Computed values

DFT-r2SCAN predicts that a Co interstitial in V2AlC (vanadium aluminum carbide) (P6_3/mmc) has a local magnetic moment on Co of 0.56 Bohr magnetons, a defect relaxation volume of 10.5 Å3, a d_min(Co-Al) of 2.11 Å and a d_min(Co-V) of 2.68 Å. RPBE on r2SCAN geometries gives Co on the Ti site in Ti2N (dititanium nitride) (P4_2/mnm) a local magnetic moment on Co of 0.7 Bohr magnetons.